First-principles data

Crystal, Space group, System, Method, Remark, Result
platinum silicide, "I4/mcm, no. 140", "(110) slab, slab thickness = 11.6 Å", PBEsol, -, "near-Fermi-level density of states (DOS, window half-width ≈ 0.2 eV) 0.258 states/eV per atom"
GaIn4N6Sc, "Pmm2, no. 25", -, MACE-MPA-0 (machine-learned potential), -, bulk modulus K 120 GPa
AsMnORh, "P4/nmm, no. 129", "neutral vacant manganese site (Va_Mn), 32 atoms per supercell", BEEF-vdW, -, "near-Fermi-level density of states (DOS, window half-width ≈ 0.4 eV) 0.247 states/eV per atom; spin polarisation near the Fermi level 25.97 %; net spin magnetic moment per cell 5.375 μ_B; maximum local spin moment 4.239 μ_B"
C3Nb2Ta4, "P3m1, no. 156", "neutral vacant niobium site (Va_Nb) (site 2 of 2), 36-atom simulation cell, with respect to the elemental phases", PET-OMAD-S (machine-learned potential), -, energy of formation 4.58 eV
Ge3Hf3V2, "P63/mcm, no. 193", "molybdenum substitutional on hafnium (Mo_Hf), site fraction 1/12", HSE06, -, "near-Fermi-level density of states (DOS, window half-width ≈ 0.4 eV) 0.405 states/eV per atom"
AuBiRb2, "Cmcm, no. 63", "manganese substitutional on gold (Mn_Au), site fraction 1/8", HSE06, -, ΔE_sub 1.09 eV
Hf3MoRu2, "P4/mmm, no. 123", "(110) slab, slab thickness = 11.4 Å", r2SCAN, -, "near-Fermi-level density of states (DOS, window half-width ≈ 0.2 eV) 0.897 states/eV per atom"
AgAuMgZr, "F-43m, no. 216", "neutral silver on the magnesium site (Ag_Mg), 32 atoms per supercell", HSE06, -, "near-Fermi-level density of states (DOS, window half-width ≈ 0.4 eV) 0.423 states/eV per atom"
CoNi3Pt4, "P1, no. 1", -, SevenNet-l3i5 (machine-learned potential), -, E_f -0.05 eV per atom
GeSb4Se7, "P-3m1, no. 164", "tellurium substitutional on selenium (Te_Se) (site 3 of 4), site fraction 1/28", r2SCAN+rVV10, -, "a-axis lattice constant 4.030 Å; c-axis length 22.66 Å; doped-site bond distance d_avg, averaged over the 3 nearest neighbours 2.968 Å; ΔV/V (per-atom volumes) 1.248 %"
CsKCl2F2, I4mm, "Rb substituting for Cs, 1 in 5", HSE06, -, calculated maximum gap around the Fermi energy 4.677 eV; calculated energy gap between occupied and unoccupied states 4.677 eV
BaPdP, I41md, "(100) surface, 4.4 Å film", r2SCAN+SOC, -, WF 1.92 eV
AgPd2Zr, "P4/mmm, no. 123", -, vdW-DF-cx, -, "near-Fermi-level density of states (DOS, window half-width ≈ 0.2 eV) 0.401 states/eV per atom; Fermi velocity averaged over the Fermi surface 5.154 10⁵ m/s"
CaF6In, "Fm-3m, no. 225", "(001) slab, slab thickness = 4.3 Å", PBEsol, -, "near-Fermi-level density of states (DOS, window half-width ≈ 0.2 eV) 2.562 states/eV per atom"
AsMn2P, "Pmn21, no. 31", -, HSE06, doubtful: it includes the strain energy of another functional's geometry, E_f 0.02 eV per atom
LaMg4Y, "F-43m, no. 216", -, r2SCAN, -, a-axis lattice constant 8.669 Å